Simulation summary

Crystal, System, Method, Remark, ¹⁷O quadrupole coupling constant (C_Q) [MHz]
low-density a-InGaZnO₄ model with ρ = 5.24 g·cm⁻³, "O atom (bonded to 1 In, 1 Ga and 1 Zn; 3.77 Å from the defect) at interstitial H (charge -1; as a hydroxyl; nearest metals Zn at 2.5 Å, In at 2.5 Å, In at 2.6 Å, Zn at 2.6 Å and In at 3.6 Å)", HSE06 on r²SCAN geometries, "such values missed their lab check; a learned potential made the glass; metals trap two of the electrons, and in HSE06 such forms are almost never as stable as charge +1; includes a lasting rearrangement of the glass", 4.37